MgDy$_2$S$_3$ [P$\bar{3}$m1, #164] by DFT-PBEsol → total magnetic moment per atom 1.49 Bohr magnetons per atom